| Crystal | Space group | Theory | Number of 5d electrons per gold atom in filled states | Centre of gravity of the occupied Au 5d states with respect to the Fermi energy [eV] |
|---|---|---|---|---|
| Au2Cu4La3 | C2/m, #12 | r2SCAN | 9.6 | -5.19 |